Computed values

W (tungsten) [Pm-3n, No. 223], Cu solute by RPBE on r²SCAN geometries (remark: the same calculation in r2SCAN missed its lab check) => equilibrium activation energy of diffusion as an interstitial, from its most stable site 5.14 eV
loss of one H atom from adsorbed Mo(OH)Cl3 to the Mo(110) surface, leaving MoOCl3* and H* by harmonic transition-state theory on optB88-vdW//rev-vdW-DF2 (remark: the same calculation in rev-vdW-DF2 missed its lab check on barriers) => log10 of the forward rate constant in s⁻¹ (200 °C) 4.6, log10 of the forward rate constant in s⁻¹ (300 °C) 6.1, log10 of the forward rate constant in s⁻¹ (400 °C) 7.1, log10 of the backward rate constant in s⁻¹ (300 °C, per site at unit coverages) -1.5
free-standing (110) slab of monoclinic (P21/c) HfO2 with 8 cation layers, adsorbate density 3 H2O/38 Å² on each face by r²SCAN+rVV10 (remark: not checked against measurements) => mean bond length in cation layer 1 (counted from the surface, mean of both faces) 2.123 Å, mean bond length in cation layer 2 (counted from the surface, mean of both faces) 2.125 Å, mean bond length in cation layer 3 (counted from the surface, mean of both faces) 2.127 Å, mean bond length in cation layer 4 (counted from the surface, mean of both faces) 2.127 Å
gas-phase dissociation TeH(NHMe)⁻ (in loosely held pieces) → Te(NHMe)⁻ + H by ωB97M-V//ωB97X-D3(BJ) (remark: not checked against measurements) => dissociation energy at 0 K 1.51 eV
polar orthorhombic (Pca21) ZrO2 with Ca on 3.12% of the cation sites and compensating vacancies on 1.56% of the O sites, (001) film at +1% biaxial strain, one quasi-random Zr31CaO63 cell, uniform polarization reversal with the polar and spacer layers swapping roles by PBEsol (remark: not checked against measurements) => energy of the reversed state relative to the start, with the dopants left in place 15.1 meV per formula unit, spontaneous polarization (half the charge switched along c) 46.6 μC/cm²
gaseous CoCl2(NHMe2) by PBE0-D3(BJ) => dipole moment 5.97 D, HOMO energy -7.53 eV, calculated HOMO-LUMO gap 5.02 eV, zero-point energy 257.4 kJ/mol, standard entropy at 298 K 418 J/(mol K), harmonic wavenumber of the strongest infrared band 449 cm-1
NiAl (nickel monoaluminide) [Pm-3m, No. 221], W diffusion via vacancies, substitutional on the Ni site, paired with a Ni vacancy, chemical potentials limited by the elemental phases or spontaneous vacancy formation, competing compounds neglected by RPBE on r²SCAN geometries (remark: the same calculation in r2SCAN missed its lab check; an upper bound; diffusion in real samples may be far faster) => activation energy of diffusion with equilibrium vacancies (Ni-rich) 3.48 eV, activation energy of diffusion with equilibrium vacancies (Al-rich) 2.43 eV
SiC (silicon carbide) [P63mc, No. 186], slip by 1/3[1-100] on the (0001) plane, 6H, glide-set plane by r²SCAN (remark: not checked against measurements) => unstable stacking fault energy (relaxed only along the normal) 3104 mJ/m², fraction of the slip at the energy's maximum (relaxed only along the normal) 0.5, greatest restoring stress (relaxed only along the normal) 55.60 GPa, fault energy after the whole slip (relaxed only along the normal) 2.3 mJ/m²
melt-quenched amorphous InGaZnO4 (quench rate 3 K/ps), In atom (bonded to 6 O; 2.61 Å from the defect) at interstitial H (charge +1; as a hydroxyl; nearest metals Zn at 2.4 Å, Zn at 2.5 Å, In at 2.6 Å, Ga at 2.9 Å and In at 3.0 Å) by HSE06 on r²SCAN geometries (remark: such values missed their lab check, which had only other elements; a learned potential made the glass; includes a lasting rearrangement of the glass) => quadrupole coupling C_Q of ¹¹⁵In 214 MHz
CuAu-I ordered In0.5Ga0.5As, complex formed by H in an interstitial position and an In vacancy, chemically ordered alloy, most stable configuration at every charge state by HSE06 (remark: not checked against measurements) => change in formation energy at a hydrostatic volume change of -1.5% (charge -2, Fermi level at the valence band top) -118 meV, change in formation energy at a hydrostatic volume change of +1.5% (charge -2, Fermi level at the valence band top) 99 meV, change in formation energy at -2% biaxial strain in the (001) plane (charge -2, Fermi level at the valence band top) -389 meV, change in formation energy at +2% biaxial strain in the (001) plane (charge -2, Fermi level at the valence band top) 231 meV, change in formation energy at -1% strain under uniaxial stress along [100] of the tetragonal cell in the most favourable orientation (charge -2, Fermi level at the valence band top) -175 meV, change in formation energy at +1% strain under uniaxial stress along [100] of the tetragonal cell in the most favourable orientation (charge -2, Fermi level at the valence band top) 1 meV
gaseous IrH2Cl2⁻, singlet, anion of: dichlorodihydridoiridium by ωB97X-D3(BJ) => Hirshfeld charge on the Ir atom -0.03 e, Hirshfeld charge on each H atom -0.04 e, Hirshfeld charge on each Cl atom -0.44 e
AlCl3 adsorbed on β-Si3N4(0001) with 6.0 F and 6.0 NH per nm², coverage 0.67 per nm², intact by RPBE-D3//r²SCAN+rVV10 (remark: not checked against measurements) => adsorption energy (against half a free Al2Cl6 molecule) -0.29 eV
clean (0001) surface of ruthenium, reaction BuCCH → C6H9* + H* (by C-H scission; BuCCH = 1-hexyne), 1.01 nm² surface unit cell by RPBE//r²SCAN+rVV10 (remark: r2SCAN+rVV10 missed its lab check on barriers) => activation barrier (from the adsorbed state) 0.70 eV, transition-state energy (relative to the separated reactants) -1.13 eV
a free-standing (001) film of 4 cation layers cut from θ (C2/m) Al2O3, indexed on a 11.8 × 2.9 × 5.6 Å cell, bare by HSE06 on r²SCAN+rVV10 geometries (remark: not checked against measurements) => energy of the crystal that it was cut from relative to the bulk α (corundum, R-3c) phase 44.9 meV per cation
Cu2O(100) with 5.6×10¹⁴ cm⁻² bridging OH (copper native oxide model), reaction O-H* + Mo(cht)(CO)3 → O-Mo(CO)3(cht·H)* (Mo(cht)(CO)3 = tricarbonyl(cycloheptatriene)molybdenum), 1.43 nm² surface unit cell by r²SCAN+rVV10 (remark: not checked against measurements) => reaction energy (from the separated reactants to the adsorbed products) -0.74 eV
OH-terminated α-cristobalite SiO2(101) with 4.9 single Si-OH groups per nm², band of the antisymmetric N-H stretch of NH2 bonded to Hf (one mode per cell) at the reacting site after the step O-HfCl3* + NH3 → O-HfCl2(NH2)* + HCl (earlier: HfCl4 binds at O-H and loses Cl as HCl), 1.6 nm² supercell by PBEsol (remark: such values missed their lab check in r2SCAN+rVV10; the product may have lower forms) => harmonic wavenumber 3479 cm-1
(0001)-oriented wurtzite-phase ZnO, surface-hydroxylated to 5.6 bridging OH groups/nm², surface O atom (bonded to 3 Zn, and to In of the adsorbate; 0.1 Å below the adsorbate-free surface's top heavy atom) beside the adsorbed product of the step O-H* + InMe3 → O-InMe2* + CH4, adsorption density 0.92 nm⁻² by r²SCAN on r²SCAN+rVV10 geometries (remark: the slab has an unscreened polarization field; the product may have lower forms) => Bader charge of O (ground state) -1.27 e, Bader charge of O (with the core hole, counting its charge) -0.82 e
surface reaction Mo(NH)F2(ads) → MoNF2(ads) + H(ads) on the Mo/N-terminated (001) plane of β-Mo2N by harmonic transition-state theory on optB88-vdW//rev-vdW-DF2 (remark: the same calculation in rev-vdW-DF2 missed its lab check on barriers; the barrier may be too low, as DFT didn't follow the whole path) => log10 of the forward rate constant in s⁻¹ (200 °C) 1.9, log10 of the forward rate constant in s⁻¹ (300 °C) 3.8, log10 of the forward rate constant in s⁻¹ (400 °C) 5.1, log10 of the backward rate constant in s⁻¹ (300 °C, per site at unit coverages) 3.6
gas-phase reaction Zr(N(CH3)2)4 + cyclo[CH2SiH2CH2SiH2] → Zr(CH2SiH2CH2SiH2N(CH3)2)(N(CH3)2)3, second reactant: a molecular model of a carbosilane ring of two Si; surface modeled: a low-k organosilicate by PW6B95-D3(BJ)//ωB97X-D3(BJ) (remark: not checked against measurements; another of the model's groups binds in the highest saddle, which may lie too low) => activation enthalpy at 298 K (from separated reactants, singlet path) 12.0 kJ/mol
amorphous In-Ga-Zn oxide (In:Ga:Zn = 2:1:2), In atom (bonded to 5 O; to 6 O without the defect; 2.42 Å from the defect) at an O vacancy (charge +2; the missing O was bonded to 2 In and 1 Zn; nearest metals In at 2.1 Å, In at 2.4 Å, Zn at 2.7 Å, Ga at 3.1 Å and Zn at 3.4 Å) by HSE06 on r²SCAN geometries (remark: such values missed their lab check, which had only other elements; a learned potential made the glass) => quadrupole coupling C_Q of ¹¹⁵In -270 MHz
anatase TiO2 supercell of 8 formula units with 1 Y and 1 V substituting for Ti, lowest arrangement found, stress-free, space group Cmm2, the ideal anatase cell's axes a ≤ b, single domain at 0 K and fixed strain by LDA (remark: the same calculation in r2SCAN+rVV10 missed its lab check; functionals disagree over twofold along one direction; functionals give different space groups; the cell is polar, so this may be a frozen ferroelectric's response) => lowest principal static permittivity 20.9, middle principal static permittivity 45.9, highest principal static permittivity 102
Al–F scission in adsorbed Al(N(CH3)2)2F yielding surface-bound Al(N(CH3)2)2 and F fragments on Al/Rh-terminated RhAl(110) by optB88-vdW//rev-vdW-DF2 (remark: the same calculation in rev-vdW-DF2 missed its lab check) => activation barrier from the adsorbed reactant 1.00 eV, energy of the transition state relative to the gas-phase reactant -1.89 eV
intermetallic CuAl [C2/m, No. 12], (310) slab, outer planes as cut: Cu/Cu/Al/Al at depths of 0.0/0.3/0.6/0.7 Å, axes: 12.1 × 4.1 × 6.9 Å by optB88-vdW//rev-vdW-DF2 (remark: not checked against measurements) => surface energy (at mid-range chemical potentials) 1.49 J/m2
polar Pca2₁ phase of ZrO2 with 3.12 cat.% Zn and 3.12 cat.% W, cell and ions relaxed to zero stress, single Zr30ZnWO64 SQS cell, single-domain state, 1 along the long axis, 3 along P measured from the fluorite phase by HSE06 (remark: not checked against measurements) => elastic constant C44 84 GPa, elastic constant C55 72 GPa, elastic constant C66 107 GPa